PBEsol+DMFT gives YNiSiN in P4/nmm a largest lasting moment of a d shell in the paramagnet of 0.072 μB, a largest instantaneous moment of a d shell of 0.978 μB and a mass enhancement of the quasiparticles of 1.133.
PBEsol+DMFT predicts that Mg₂NiN₂ in No. 12 ((001) biaxial strain, ε = +3%) has a largest lasting moment of a d shell in the paramagnet of 0.057 μB, a largest instantaneous moment of a d shell of 1.056 μB and a mass enhancement of the quasiparticles of 1.252.
PBEsol+DMFT predicts that Ta₂Ti₂VN₅ in No. 187 has a largest lasting moment of a d shell in the paramagnet of 0.203 μB, a largest instantaneous moment of a d shell of 1.691 μB and a mass enhancement of the quasiparticles of 1.251.
PBEsol+DMFT predicts that Na2VI3F in Immm has a largest lasting moment of a d shell in the paramagnet of 2.982 μB and a largest instantaneous moment of a d shell of 3.042 μB.